DFT results

r2SCAN with spin–orbit coupling run on ZnAl2TeSe3 (space group P1), holes finished: thermoelectric power (TEP) at 600 K with doping of 1e+18 per cubic centimetre = 686 uV/K, thermoelectric power (TEP) at 600 K with doping of 1e+19 per cubic centimetre = 489 uV/K, thermoelectric power (TEP) at 600 K with doping of 1e+20 per cubic centimetre = 295 uV/K, thermoelectric power (TEP) at 600 K with doping of 1e+21 per cubic centimetre = 120 uV/K